Calculated properties

Within PET-OMAD-S (machine-learned potential), the (100) surface of CaPd2Si2 (I4/mmm) (8.3 Å film) is found to have a specific surface energy of 1.19 J/m².
Within DFT-PBEsol, the tantala(010) surface (Cmmm) (19.5 Å film) is found to have a specific surface energy of 0.76 J/m².
the Hf₂Ni₃Si₄(110) surface (Cmce) (7.2 Å film) was studied in PET-OMat-S (machine-learned potential), where its specific surface energy equals 1.84 J/m².
Within DFT-PBE, the (110) surface of TaRuNiAl (P4mm) (8.6 Å film) is found to have a specific surface energy of 1.85 J/m².
Within DFT-PBE, the C54-titanium disilicide(100) surface (6.0 Å film) (remark: doubtful: it includes the strain energy of another functional's geometry) is found to have a specific surface energy of 2.14 J/m².
the Br₃Cl₃CsKPt(112̄0) surface (R3m) (3.7 Å film) was studied in DFT-PBEsol (remark: doubtful: it includes the strain energy of another functional's geometry), where its specific surface energy equals 0.14 J/m².
the sodium yttrium fluoride(112̄0) surface (R3̄m) (5.9 Å film) was studied in PET-MAD-S 1.6 (machine-learned potential), where its specific surface energy equals 0.67 J/m².
Within RPBE, the (001) surface of PdSeS (P21/c) (11.4 Å film) (remark: doubtful: it includes the strain energy of another functional's geometry) is found to have a specific surface energy of 0.42 J/m².